Calculated properties

compound	theory	shortest Au-Au distance [Å]
Σ19 (532)[-111] symmetric tilt grain boundary in fcc Au	r²SCAN	2.72